First-principles data

Task: estimate the GGA-PBEsol result for Ge₂Hf₃N₈Si (Pm) (remark: doubtful).
Answer: m_h* (harmonic average over directions) 1.434 m_e

Task: estimate the GGA-PBEsol result for O₉Pb₃Ti₂Zr (P4mm) ((001)-plane biaxial strain: -1%).
Answer: m_h* (harmonic average over directions) 0.486 m_e, total energy per atom referenced to zero strain 1.281 meV/atom and ⟨σ_∥⟩ (tension positive) -1.526 GPa